DFT results

Formula; Space group; System; Theory; Remark; Result
gas-phase reaction GaMe2F → GaMeF + Me; -; -; a collision-limit estimate on CCSD(T)//PBE0-D3(BJ); not checked against measurements; "log10 of an upper bound on the high-pressure rate constant in s⁻¹ (200 °C) -17.0; log10 of an upper bound on the high-pressure rate constant in s⁻¹ (300 °C) -10.8; log10 of an upper bound on the high-pressure rate constant in s⁻¹ (400 °C) -6.5"
decomposition HCHO* → CH2* + O* over Si-terminated PtSi(011), indexed with b < a < c; -; -; harmonic transition-state theory on r2SCAN+rVV10//rev-vdW-DF2; "the same calculation in rev-vdW-DF2 missed its lab check on barriers; the surface itself rearranges"; log10 of the backward rate constant in s⁻¹ (300 °C, per site at unit coverages) 5.6
an antiparallel bilayer of HfS2 in AbC AcB stacking; -; at +4% biaxial strain, sites lettered from the bottom, anions in capitals; rev-vdW-DF2; not checked against measurements; theoretical band gap 1.5 eV
Ge(001)-(2×1) with all other surface sites capped by H; -; "reaction PH3(g) → PH2* + H* (dissociative adsorption; PH2 goes to the Ge atom and H to the Sn atom) at the two atoms of one dimer (bare Ge and bare Sn), 2.56 nm² cell"; rev-vdW-DF2//r2SCAN+rVV10; not checked against measurements; "adsorption energy before reaction (negative if bound) -0.85 eV; reaction energy (from the separated reactants to the product) -0.97 eV"
gas-phase reaction OsCp2 → OsCp + Cp; -; -; ωB97M-V//PBE0-D3(BJ); not checked against measurements; "bond dissociation enthalpy at 298 K 658.0 kJ/mol; Gibbs energy of reaction at 298 K and 1 bar 587 kJ/mol; Gibbs energy of reaction at 500 K and 1 bar 538 kJ/mol; Gibbs energy of reaction at 700 K and 1 bar 490 kJ/mol"
surface decomposition of AlCl2F* to AlCl2* + F* on the Al termination of Al3Ta(110); -; -; RPBE//rev-vdW-DF2; this method puts whole depositions too far uphill; reaction energy (each species adsorbed separately) 0.67 eV
C; Fd-3m; interstitial Mn, charge +1, no free-carrier scattering, 1e20 defects/cm³; r2SCAN + T-matrix and Boltzmann transport; "this method missed its lab check on dopants that give free carriers; rough, as a distortion around the defect is nearly unstable"; "mean phonon-defect scattering rate from the force-constant change alone (4 THz) 17 ns⁻¹; mean phonon-defect scattering rate from the force-constant change alone (6 THz) 570 ns⁻¹; mean phonon-defect scattering rate from the force-constant change alone (8 THz) 350 ns⁻¹; mean phonon-defect scattering rate from the force-constant change alone (12 THz) 230 ns⁻¹; mean phonon-defect scattering rate from the force-constant change alone (16 THz) 220 ns⁻¹; mean phonon-defect scattering rate from the force-constant change alone (24 THz) 200 ns⁻¹"
atomic H adsorbed on Si-terminated tetragonal MoSi2(112) precovered with 4.0 N(CH3)2 per nm²; -; 1.24 nm² cell; RPBE//rev-vdW-DF2; the same calculation in rev-vdW-DF2 missed its lab check on clean surfaces; "formation energy (against H2(g)) -0.24 eV; change in adsorption energy from the clean surface (positive if weaker) 0.23 eV"